NaLuO2 in No. 166; HSE06 hybrid DFT; calculated smallest direct band-gap energy E_g,dir: 5.59 eV; calculated E_gap with SO coupling: 5.55 eV; calculated min. direct gap (incl. SOC): 5.55 eV
NdMg2Cu9 in No. 194; r2SCAN meta-GGA; abs. cross section per particle volume (small sphere in water, 400–700 nm): 22 μm²/μm³; abs. cross section per particle volume (small sphere in water, 700–1350 nm): 2.3 μm²/μm³
VSn2 in No. 140; r2SCAN meta-GGA; density of states at the Fermi level with spin-orbit coupling: 0.32 per eV per atom
Ca5CuAg4 in No. 123; r2SCAN meta-GGA; plasma energy ħω_p: 6.05 eV; rms Fermi velocity ⟨v_F²⟩^(1/2): 6.65 ×10⁵ m/s; product of electrical resistivity ρ and carrier mean free path λ: 10.2 ×10⁻¹⁶ Ω m²; lowest free-carrier plasma energy: 6.00 eV; highest plasma frequency ω_p in any direction: 6.15 eV; ρ × λ (best axis): 10.1 ×10⁻¹⁶ Ω m²
Rb2LiDyBr6 in No. 225; r²SCAN+rVV10; average electron effective mass: 1.50 m₀
Fr6PbF8 in R-3; r2SCAN meta-GGA; distance between the nearest lead and fluorine atoms: 2.48 angstrom; distance between the nearest francium and fluorine atoms: 3.03 angstrom
Ba2Co3F10 in No. 12; r²SCAN+U shifted to the HSE06 gap; long-wavelength refractive index: 1.56; high-frequency dielectric constant: 2.44; n at 589 nm: 1.57; optical anisotropy Δn in the long-wavelength limit: 0.007; optical birefringence at 589 nm: 0.007; V_d: 76
CeCd(PO4)2 in No. 119; r²SCAN + SOC; valence-band spin-splitting energy: 0.00 meV; spin-splitting energy ΔE (CB): 33 meV
Sc4NiC2Bi in P-6m2; r2SCAN meta-GGA; ρλ product along the least favorable axis: 204 ×10⁻¹⁶ Ω m²
Mn3Ni12Cu in No. 123; r2SCAN meta-GGA; shear modulus of elasticity: 96.7 GPa; elastic modulus (E): 249 GPa; Poisson ratio: 0.29; D_calc: 8.77 g/cm^3; bulk modulus: 195 GPa; A^U: 1.2
Sr4Ga2Bi5 in No. 10; r²SCAN+rVV10; 4d-projected local density of states at the Fermi level per eV per strontium atom: 0.22; 4s-projected local density of states at the Fermi level per eV per gallium atom: 0.055; 4p-projected local density of states at the Fermi level per eV per gallium atom: 0.26; 6s-projected local density of states at the Fermi level per eV per bismuth atom: 0.031; 6p-projected local density of states at the Fermi level per eV per bismuth atom: 0.44
PdPtAuAl in No. 99; r2SCAN meta-GGA; bandwidth of hyperbolic dispersion: 0.00 eV; average interband contribution to Im(ε) in the 800–2500 nm range: 25